Calculated properties

An O atom (neighbours Ga at 1.86 Å (which has 4 O), Ga at 1.88 Å (4 O), Zn at 2.02 Å (4 O); 3.78 Å from the defect) at an O vacancy (charge 0; the missing O was bonded to 1 Ga and 2 Zn; nearest metals Zn at 1.4 Å, Ga at 1.5 Å, Zn at 2.2 Å, Ga at 3.2 Å and Ga at 3.5 Å) in amorphous Ga-Zn mixed oxide with a molar Ga-to-Zn ratio of 1:2 was studied in r2SCAN meta-GGA (remark: such values missed their lab check; a learned potential made the glass; the sign means little, as η is near 1), where its quadrupole coupling C_Q of ¹⁷O equals -4.34 MHz and its field-gradient asymmetry η equals 0.97.
Within r2SCAN meta-GGA, the chlorine-nitrogen pair (ClO–NO) in α-alumina (net charge +2 e) (remark: such values missed their lab check) is found to have an initial-state O 1s binding-energy shift from the perfect crystal (one atom 2.4 Å from the defect's centre) of 0.53 eV, an initial-state O 1s binding-energy shift from the perfect crystal (mean over 2 atoms 2.5 Å from the defect's centre, the lower in value of 2 sorts there) of 0.79 eV, an initial-state O 1s binding-energy shift from the perfect crystal (one atom 2.5 Å from the defect's centre, the higher in value of 2 sorts there) of 0.99 eV, an initial-state O 1s binding-energy shift from the perfect crystal (one atom 3.0 Å from the defect's centre) of 0.63 eV, an initial-state O 1s binding-energy shift from the perfect crystal (one atom 3.1 Å from the defect's centre) of 1.18 eV and an initial-state O 1s binding-energy shift from the perfect crystal (one atom 3.2 Å from the defect's centre, the lower in value of 2 sorts there) of 0.69 eV.
The vacancy-hydrogen pair (V(O)–Hᵢ) in monoclinic HZO (HfZrO₄) [Pc] (polar orthorhombic phase, Hf and Zr in alternate (001) planes, charge -2, at a 3-fold site of O, C1 symmetry, local vibrational mode: the 2nd highest of 2) was studied in r2SCAN meta-GGA, where its harmonic wavenumber equals 1163 cm-1 and its harmonic wavenumber (D in place of the defect's H) equals 831 cm-1.
The reaction Ti-O + HF → Ti-F + H-O of one molecule with one Ti-O bond in amorphous TiO2 (at one 1.79 Å bond picked for a low product, with the attacked Ti bonded to 5 O, and the leaving O to 2 Ti at an angle of 138° to the bond) was studied in r²SCAN+rVV10 (remark: a learned potential made the glass; the attacked bond doesn't fully break), where its calculated gap of the cell at Γ (at the transition state) equals 3.02 eV and its calculated gap of the cell at Γ (in the product) equals 3.02 eV.
An In atom (bonded to 6 O; 3.04 Å from the defect) at an O vacancy holding two H (charge 0; as two H on metals; the missing O was bonded to 1 In, 1 Ga and 2 Zn; nearest metals Ga at 1.9 Å, Zn at 2.1 Å, Zn at 3.1 Å, In at 3.3 Å and In at 3.4 Å) in a-InGaZnO₄ (cooling rate 270 K/ps) was studied in HSE06 on r²SCAN geometries (remark: such values missed their lab check, which had only other elements; a learned potential made the glass; includes a lasting rearrangement of the glass), where its quadrupole coupling C_Q of ¹¹⁵In equals 110 MHz.
A C atom (in C4F6; bonded to 2 C and F) of reacted hexafluorobutadiene (turned into C5H3F6 (with CH3 from the slab, on Si)) on α-cristobalite SiO₂(101) with OSiMe3 and OH coverages of 2.4 and 2.4 nm⁻² (adsorption density 0.61 nm⁻²) was studied in PBEsol ΔSCF on r²SCAN+rVV10 geometries (remark: not checked against measurements; one of several forms of this termination; other products may be lower), where its core-level C 1s binding-energy shift (relative to C bonded to 2 C and F in gaseous C4F6) equals -1.80 eV.
the aqueous cleavage of the Si-H bond of Si-H at a corner of a ten-atom cage cut from silicon and capped with H, as on a (111) face (a cluster model of silicon) by HF2⁻ (3 additional explicit H₂O, etchant at 1 mol L⁻¹, associative reaction path) was studied in ωB97M-V/SMD//B3LYP-D4 (remark: this method missed its lab check), where its electronic energy of the reactant complex relative to the separated reactants equals -23.6 kJ/mol, its electronic energy of the first transition state relative to the separated reactants (Si-F forms and 2 H transfers) equals 15.1 kJ/mol, its electronic energy of the intermediate relative to the separated reactants (adduct) equals 3.9 kJ/mol, its electronic energy of the second transition state relative to the separated reactants (Si-H breaks and H transfer) equals 76.5 kJ/mol and its electronic energy of the product complex relative to the separated reactants equals -34.0 kJ/mol.
Within r²SCAN+rVV10, the ligand transfer F* + AlCl(CH3)2 → Cl* + AlF(CH3)2, which hands Cl to a top Hf atom (originally bonded to 5 F and 3 O) on surface-fluorinated monoclinic HfO₂(-111) (F coverage: 18.3 atoms/nm²) (surface unit cell of 1.31 nm²) (remark: the starting site has a lower form; the surface is metastable, as it has a lower form) is found to have a Bader charge of the reacting F atom at the transition state of -0.83 e, a Bader charge of the reacting Al atom at the transition state of 2.43 e and a Bader charge of the reacting Cl atom at the transition state of -0.67 e.
Co_Mo with an adjacent S vacancy in freestanding single-layer 2H-MoS₂ was studied in dielectric-dependent range-separated hybrid r²SCAN (remark: such values missed their lab check), where its transition level above valence band (+1/0) equals 0.75 eV, its transition level below conduction band (+1/0) equals 2.00 eV, its transition level relative to the vacuum level (+1/0) equals -5.91 eV, its transition level above valence band (0/-1) equals 1.78 eV, its transition level below conduction band (0/-1) equals 0.98 eV and its transition level relative to the vacuum level (0/-1) equals -4.88 eV.
Within r²SCAN+rVV10, HBr on a fluorinated bixbyite In₂O₃(111) slab with 3.4 F in bridging sites per nm² (coverage 0.56 × 10¹⁴ cm⁻², molecular state) (remark: at best metastable, as a reacted form is lower in r2SCAN+rVV10) is found to have a shortest bond from adsorbate Br to surface In of 2.97 Å and a largest change in Br-H bond length on adsorption of 0.009 Å.
the reaction SiClBrI(g) + e⁻ → SiClI⁺(g) + Br(g) + 2e⁻ was studied in ωB97M-V//ωB97X-D3(BJ) (remark: not checked against measurements), where its thermochemical threshold energy at 0 K equals 11.17 eV.
gaseous LaH(OMe)2 (name: hydridodimethoxolanthanum) was studied in ωB97M-V//ωB97X-D3(BJ), where its change in the cation's energy on relaxing from the neutral's geometry (the cation is rearranged) equals -1.60 eV and its change in the anion's energy on relaxing from the neutral's geometry equals -0.03 eV.